Task: estimate the LAK on r2SCAN geometries result for an O atom (bonded to 2 In and 1 Ga; 3.29 Å from the defect) at interstitial H (charge -1; as a hydroxyl; nearest metals Ga at 2.3 Å, Ga at 2.5 Å, In at 2.7 Å, In at 2.9 Å and Ga at 2.9 Å) in amorphous InGaZnO4 (cooled at 3 K/ps) (remark: such values missed their lab check; a learned potential made the glass; it may ionize in a larger cell; metals trap two of the electrons, and in HSE06 such forms are almost never as stable as charge +1; includes a lasting rearrangement of the glass).
Answer: ¹⁷O quadrupolar coupling constant C_Q 4.35 MHz

Q: What does PBE0-D3(BJ)/SMD//B3LYP-D4 give for the aqueous cleavage of the Si-O bond of Si(OSiH3)3-OSiH3 (a cluster model of SiO2) by HF with H3O⁺ (3 further explicit waters, etchant at 1 mol/L, its parts already together, associative path) (remark: this method missed its lab check)?
A: The Gibbs free energy of activation ΔG‡ at 25 °C for the greatest climb from the reactants or any previously reached minimum is 82.4 kJ mol⁻¹ and the log10 of the Eyring rate constant per bond (s⁻¹) at 25 °C and 1 M preassociated etchant is -1.6.

Task: estimate the DD-PBE0 on HSE06 geometries result for an Al antisite on the N site in 2H-aluminium nitride (q = -1, S = 1/2, approximate Cs symmetry).
Answer: spin population summed over all Al atoms 0.74 electrons and spin population summed over all N atoms 0.26 electrons

Q: What does r2SCAN+rVV10 on rescaled PBEsol geometries give for the step along [010] on the Al-ended (100) surface of cubic ruthenium monoaluminide (RuAl) [Pm-3m] (unreconstructed, one layer high, from the vicinal (501) surface with terraces 14.9 Å wide, second lowest-energy edge termination in PBEsol at midway chemical potentials, whose least coordinated atom is Al with 8 neighbours, with 0.5 fewer Al atoms per period than the crystal and its terraces would have) (remark: this method missed its lab check)?
A: The E_step per period (μ halfway between the pure-element limits) is 1191 meV, the step energy per unit length at chemical potentials midway between the pure-element limits is 399.7 meV/Å, the ledge energy per edge period in equilibrium with a pure ruthenium reservoir is 841 meV and the ledge energy per edge period in equilibrium with a pure aluminum reservoir is 1541 meV.

Q: What does r2SCAN molecular dynamics give for one impact of a neutral 25 eV He atom on clean W(100) surface (normally incident, aimed 0.70 Å from a top-layer W atom and 1.64 Å from one 1.5 Å deep, substrate temperature 0 K, depths relative to the highest substrate atom, negative above it) (remark: one trajectory, not a mean)?
A: The projectile dNN (t = 0.4 fs) is 3.49 Å, the projectile dNN (t = 2.2 fs) is 2.86 Å, the projectile dNN (t = 4.1 fs) is 2.23 Å, the projectile dNN (t = 6 fs) is 1.63 Å, the projectile dNN (t = 8.1 fs) is 1.12 Å and the projectile dNN (t = 8.6 fs) is 1.09 Å.

Task: estimate the HSE06 on r2SCAN geometries result for an In atom (bonded to 5 O; to 6 O without the defect; 3.01 Å from the defect) at an O vacancy holding one H (charge +1; as H on metal; the missing O was bonded to 1 In and 3 Zn; nearest metals Zn at 2.0 Å, Zn at 2.1 Å, Zn at 2.4 Å, In at 2.5 Å and In at 3.0 Å) in amorphous InGaZnO_x (In/Ga/Zn molar ratio 3/1/1) (remark: such values missed their lab check, which had only other elements; a learned potential made the glass; the sign means little, as η is near 1).
Answer: C_Q (e²qQ/h) of ¹¹⁵In -247 MHz

Q: What does PW6B95-D3(BJ)//ωB97X-D3(BJ) give for the gas-phase oxidative addition Rh(hfac)(CO)2 + H2 → RhH2(hfac)(CO)2 (hfac: hexafluoroacetylacetonate) (remark: the same calculation in ωB97M-V missed its lab check on transition metals' reaction enthalpies)?
A: The ΔH of reaction at 298 K is 56.0 kJ mol⁻¹.

Task: estimate the B3LYP-D4/C-PCM with 12 explicit outer waters result for the [FeBr(H2O)5]²⁺ complex in water (octahedral sextet, five unpaired electrons).
Answer: mean Fe–Br bond distance 2.463 Å, Fe–water bond distance (avg.) 2.070 Å, number of solute–outer water hydrogen bonds with the solute as donor 10 and count of accepted hydrogen bonds from outer-sphere water 1

Q: What does r2SCAN+rVV10 give for adsorbed CH2 on alpha-cristobalite SiO2(101), 4.9 single SiOH/nm² (adsorbed as the whole molecule, 0.61 per square nanometre) (remark: at best metastable, as a reacted form is lower in r2SCAN+rVV10)?
A: The shortest C(adsorbate)-Si(surface) bond length is 2.01 Å, the shortest C(adsorbate)-O(surface) bond length is 1.58 Å and the largest C-H bond length change upon adsorption is 0.012 Å.

Task: estimate the r2SCAN+rVV10 result for a surface O atom (bonded to 3 Y; 0.3 Å below the surface's top heavy atom; one of 12 alike) of bare (111) slab of bixbyite-phase Y2O3.
Answer: smallest bonded O–Y distance 2.18 Å and longest O-Y bond distance 2.23 Å

Task: estimate the r2SCAN-D4//ωB97X-D3(BJ) result for the gas-phase dissociative ionization e⁻ + Si(allyl)(OMe)3 → Si(allyl)(OMe)2 + OCH3⁺ (rearranged) + 2 e⁻ (remark: not checked against measurements).
Answer: thermodynamic threshold (T = 0 K) 12.10 eV

Q: What does LAK with a full core hole on r2SCAN geometries give for an O atom (neighbours Zn at 1.94 Å (which has 4 O), In at 2.09 Å (6 O), In at 2.15 Å (6 O), Zn at 2.17 Å (5 O)) in amorphous InGaZnO_x (In/Ga/Zn molar ratio 4/2/3) (quenched structure 2, no defects, broadening of 1 eV, energy axis shifted so the ZnO peak matches experiment) (remark: such values missed their lab check; a learned potential made the glass)?
A: The oxygen K-edge XAS onset (0.25 Mb cross-section threshold) is 531.66 eV, the O K-edge absorption centroid position in the 528–548 eV window is 538.41 eV, the energy of the 1st of 3 peaks in the oxygen K-edge X-ray absorption spectrum is 533.8 eV, the photon energy of O K-edge absorption peak 2 of 3 is 538.3 eV and the position of the 3rd of 3 oxygen K-edge X-ray absorption peaks is 540.3 eV.

Task: estimate the ωB97M-V//PBE0-D3(BJ) result for the gas-phase reaction GaCl2(NHMe) → GaHCl2 + HN=CH2 (remark: not checked against measurements).
Answer: enthalpy change of the reaction at 298 K 139.9 kJ mol⁻¹, Gibbs free energy change of the reaction at 298 K and 1 bar 94 kJ mol⁻¹, Gibbs free energy change of the reaction at 500 K and 1 bar 62 kJ mol⁻¹ and Gibbs free energy change of the reaction at 700 K and 1 bar 31 kJ mol⁻¹

Q: What does B3LYP-D4/C-PCM give for the TS2 structure on the Si–O cleavage pathway of Si(OH)3-OSiH3 (a molecular model of SiO2) reacting with HF in water (4 further explicit waters, etchant at 1 mol/L, associative path; at this point: H transfer)?
A: The silicon–oxygen separation along the bond to the leaving group is 1.863 Å and the magnitude of the imaginary frequency ν‡ is 434 cm⁻¹.

Q: What does harmonic transition-state theory on r2SCAN+rVV10//rev-vdW-DF2 give for the formation of iPr-amd* and SiH2* from SiH2N(C(CH3)(NCH(CH3)2))(CH(CH3)2)* on the NiSi2(111) surface terminated by Si atoms (iPr-amd: N,N'-diisopropylacetamidinate) (remark: the same calculation in rev-vdW-DF2 missed its lab check on barriers)?
A: The 200 °C forward rate constant, log10(k/s⁻¹) is 5.3, the 300 °C forward rate constant, log10(k/s⁻¹) is 6.7, the 400 °C forward rate constant, log10(k/s⁻¹) is 7.8 and the log10 kb (s⁻¹ per site, unit coverages) at 300 °C is 6.5.

Q: What does r2SCAN with spin–orbit coupling + Boltzmann transport with a constant relaxation time give for hexagonal Mg-Ir compound Mg3Ir [P63/mmc] (r²SCAN geometry) (remark: the same calculation in r2SCAN missed its lab check on Hall coefficients for a constant mean free path)?
A: The weak-field ordinary Hall coefficient at 295 K with the magnetic field along the a axis is 2.58 ×10⁻¹⁰ m³/C, the ordinary Hall coefficient R0 in the low-field limit (T = 295 K, H ∥ c, negative for electrons) is 5.02 ×10⁻¹⁰ m³/C and the ordinary ⟨RH⟩ (295 K, B → 0, orientation average) is 3.40 ×10⁻¹⁰ m³/C.

Task: estimate the RPBE//r2SCAN+rVV10 result for the reaction Sc* + F* + Sn(acac)2(g) → Sc(acac)* + SnF(acac)(g) at a top Sc atom (originally bonded to 6 F) on six-coordinated surface site of ScF3(100) (periodic surface cell, 1.62 nm² in area) (remark: not checked against measurements).
Answer: ligand-uptake reaction energy -0.72 eV

Task: estimate the ωB97X-D3(BJ) result for gaseous GaMe2(NEtMe)⁻ (doublet, anion of: (ethylmethylamido)dimethylgallium) (remark: the ion is at best metastable).
Answer: Ga–C distance (center to ligand) 2.028 Å, distance between Ga and N 1.937 Å, angle between two Ga–C bonds 113 ° and bond angle ∠(C–Ga–N) 108 °

Task: estimate the HSE06 on r2SCAN geometries result for the O atom (of those within 4 Å) whose 1s level changes most at interstitial H (charge -1) in amorphous InZnO_x (In/Zn = 1/3) (remark: such values missed their lab check; a learned potential made the glass; some sites include a lasting rearrangement of the glass; most sites probably have a lower form).
Answer: average absolute ¹⁷O quadrupole coupling constant C_Q for 16 sites 2.66 MHz, minimum magnitude of the ¹⁷O quadrupolar coupling constant C_Q over 16 sites 0.80 MHz, ¹⁷O NMR quadrupolar coupling magnitude abs(C_Q), highest of 16 sites 5.02 MHz, 1σ dispersion in the magnitude of C_Q (e²qQ/h) for ¹⁷O over 16 sites 1.24 MHz, mean abs(C_Q) of ¹⁷O bonded to 2 In and 2 Zn (5 sites) 2.07 MHz and mean abs(C_Q) of ¹⁷O bonded to 1 In and 3 Zn (8 sites) 2.59 MHz

Task: estimate the DD-PBE0 result for N on O's site in amorphous In-Ga-Zn oxide (In:Ga:Zn = 2:1:1) (at an O site originally bonded to Zn at 1.91 Å, Zn at 1.95 Å, In at 2.18 Å, In at 2.28 Å) (remark: a learned potential made the glass; not checked against measurements, and a related check on crystals missed; a single hole may be bound too weakly; one site in one model).
Answer: donor ionization energy (+/0) 1.33 eV, (0/−) level's depth below the conduction band minimum 1.07 eV, (+/0) level relative to the valence band maximum 1.98 eV and acceptor ionization energy (0/−) 2.24 eV

Task: estimate the transition-state theory on ωB97M(2)//PBE0-D3(BJ) result for the gas-phase reaction In(iPr)3 → InH(iPr)2 + propene (remark: not checked against measurements).
Answer: log10 of the high-pressure-limit rate constant in s⁻¹ at 200 °C -3.7, log10 of the high-pressure-limit rate constant in s⁻¹ at 300 °C -0.9 and log10 of the high-pressure-limit rate constant in s⁻¹ at 400 °C 1.1

Task: estimate the r2SCAN+rVV10//rev-vdW-DF2 result for the (10-10) surface of hexagonal tantalum disilicide (TaSi2) [P6422] (outer planes as cut: Si2/Ta/Si2/Si at depths of 0.0/0.7/1.3/2.0 Å) (remark: not checked against measurements).
Answer: γ_surf (at mid-range chemical potentials) 2.63 J/m2

Task: estimate the rev-vdW-DF2 result for CHC adsorbed on Ni-terminated δ-Ni2Si(100) (axes b < a < c) (slab area 1.05 × 10⁻¹⁴ cm² per cell) (remark: the surface itself rearranges).
Answer: work function for an areal density of 8.6 adsorbates per nm² 3.73 eV and layer-averaged Bader charge of the adsorbates at a surface density of 8.6 nm⁻² -1.08 e

Task: estimate the r2SCAN with HSE06 band edges result for a B atom occupying a Zr lattice site in triclinic hafnium zirconate (HfZrO4) [P-1] (ordered compound, μi set to the pure elements) (remark: not checked against measurements).
Answer: defect formation energy at mid-gap 5.59 eV and stable charge state q at midgap EF -1 e

Q: What does DD-PBE0 on HSE06 geometries give for a Nb interstitial defect in diamond cubic elemental silicon [Fd-3m] (charge +2, spin 3/2, about Td symmetry, nucleus: Si with 4 Si at 2.34 to 2.44 Å and 1 Nb at 2.49 Å, 2.49 Å from the atom with the most spin, mean of 4 alike) (remark: sensitive to the k-mesh; the isotropic part lacks core polarization)?
A: The ²⁹Si isotropic hyperfine coupling constant is 6.97 MHz and the ²⁹Si anisotropic hyperfine parameter b (with A∥ = a + 2b) is 0.25 MHz.

Q: What does B3LYP-D4/C-PCM with no outer waters give for [TaF5(OH)]⁻(aq) (geometry: octahedral, multiplicity: 1)?
A: The oxygen–hydrogen bond length for the most positive hydrogen is 0.963 Å, the zero-point energy is 57.4 kJ mol⁻¹ and the coordination number of the Ta center is 6.

Q: What does DFT (PBEsol) give for Ag-for-Mo substitution at the (112)[1-10] symmetric tilt grain boundary in MoSi2 with the C11b structure (areal solute density 1/0.82 nm⁻²) (remark: not checked against measurements)?
A: The solute-induced change in the work of separation per solute atom in the Rice-Wang model, lowest-energy site on either fracture surface (negative = embrittling) is -2.38 eV.

Q: What does ωB97X-D3(BJ) give for gaseous ZrBr (name: zirconium monobromide) (remark: a ground state's spin is unsure)?
A: The distance between Zr and Br is 2.504 Å.

Q: What does one-shot HSE06 on r2SCAN+rVV10 orbitals and geometries give for a freestanding (001)-oriented HfO2 thin film 8 cation layers thick, cut from the ferroelectric orthorhombic Pca2_1 phase (polar axis ∥ c, adsorbate-free, P+ and P− faces refer to the as-cut slab) (remark: not checked against measurements; the film left that phase as it relaxed, and what it became depends on the search; the k-mesh can miss a band edge)?
A: The ionization potential E_vac − E_VBM at the positively polarized surface is 8.19 eV, the ionisation energy at the polarisation's negative face is 8.19 eV, the EA (positive polar face) is 2.75 eV, the depth of the conduction band minimum below the vacuum level of the negative polar face is 2.75 eV and the calculated bandgap energy (counting any surface states) is 5.43 eV.

Task: estimate the DFT (r2SCAN) result for a Ga atom (with a share of the trapped electrons; neighbours O at 1.89, 1.90, 1.95 and 2.10 Å; nearest metal Ga at 2.38 Å; 1.45 Å from the defect) at an O vacancy holding one H (charge -1; as H on metal; the missing O was bonded to 2 Ga and 2 Zn; nearest metals Ga at 1.4 Å, Ga at 1.7 Å, Ga at 2.1 Å, Ga at 3.0 Å and Ga at 3.6 Å) in amorphous Ga-Zn oxide (Ga:Zn = 5:1) (remark: a learned potential made the glass; metals trap two of the electrons, and in HSE06 such forms are almost never as stable as charge +1).
Answer: defect-induced increase in the s-electron population of the atom's sphere 0.09

Task: estimate the r2SCAN+rVV10 result for NaCl-type AlN with 12.5% Mg and 12.5% Ti substitution on the cation sublattice (0 GPa, Al36Mg6Ti6N48 quasirandom supercell, single configuration) (remark: the same calculation in HSE06 missed its lab check).
Answer: calculated bandgap energy (counting any defect levels) 1.43 eV

Task: estimate the RPBE//rev-vdW-DF2 result for CHCHCH adsorbed on Al/Ni-terminated NiAl(110) (remark: the same calculation in rev-vdW-DF2 missed its lab check).
Answer: formation energy referenced to gas-phase CH4 and H2 4.88 eV